First-principles data

formula; symmetry; case; functional; remark; result
CaY₂O₄; Fd3̄m; -; r2SCAN; -; volume 16 Å³/atom
Rb₂MgFeH₆ (112̄0); P3̄m1; 11.9 Å film; LDA; -; calculated band gap 0.7 eV
FeCoGa (100); I4mm; 4.3 Å film; BEEF-vdW; -; net magnetic moment 1.3 μB/atom
Co₃Pd₅Ni₂; P3m1; Ag_Ni defect (site 1 of 2), 25% Ag; optB88-vdW; -; "density of states within about 0.4 eV of the Fermi level 1.243 states/eV per atom; spin polarisation near the Fermi level -56.77 %; net spin moment of the cell 15.67 μB; largest spin moment on one atom 1.939 μB"
Sc₂SnO₂ (100); I4/mmm; 5.3 Å film; SG4; -; surface energy 1.0 J/m2
Si₇C₄Ge₃; R3; -; GFN1-xTB (tight binding); -; "calculated widest gap near the Fermi level 0.865 eV; calculated gap between filled and empty levels 0.865 eV"
MgSc₆HfN₈; C2/m; Liᵢ (q = 0) defect, 48-atom cell, from the pure elements; HSE06; doubtful: it includes the strain energy of another functional's geometry; formation energy 2.4 eV
HfPd₉Sn₂; P4/mmm; Sb_Sn defect, 1 in 4; HSE06; -; substitution energy 0.6 eV
La5Sn3O; P63/mcm; P substituting for O, 1 in 4; r²SCAN+D3(BJ); -; density of states within about 0.4 eV of the Fermi level 0.535 states/eV per atom
PbCuF₄ (010); C2/m; 11.5 Å film; PBEsol; doubtful: the cells may differ in a second way, such as a distortion that only some of them made, so their differences needn't come from the stated change; electron affinity 6.5 eV
Ta₅W₆Mo (001); Immm; 6.8 Å film; EAM (force field); -; surface energy 2.3 J/m2
CaPd₄In₂; -; (100) film, about 8 Å thick (on the ordered crystal's own axes), with Ga for the outermost In; EV93; -; work function 3.8 eV
Zr₄CSb₂As; -; (11-20) film, about 7 Å thick; HSE03; -; calculated band gap 0.0 eV
Sc₉HfAl₂; P4/mmm; V_Sc (q = 0) defect (site 1 of 4), 24-atom cell, from the pure elements; vdW-DF-C09; doubtful: it includes the strain energy of another functional's geometry; formation energy 2.8 eV
orthorhombic SnS; Pnma; Cd_Sn defect, 1 in 16; HSE06; -; "lattice constant a 11.36 Å; lattice constant b 3.959 Å; lattice constant c 4.543 Å; mean distance from the doped site to its 3 nearest neighbours 2.492 Å; change in volume per atom 0.759 %"
YNbNi₂Sn₂; R3m; Ca_Y defect, 1 in 4; PBEsol; -; substitution energy 1.2 eV